First-principles data

additional yttrium atom in the amorphous Ti37Al27C36 matrix, largest interstitial voids as initial sites, relaxed, arithmetic mean over sites
functional: r2SCAN meta-GGA
remark: a learned potential made the glass
local magnetic moment of Y at the transition state of the lowest-barrier jump: 0.0 Bohr magnetons
NN distance of Y (saddle point, lowest-barrier hop): 2.55 angstrom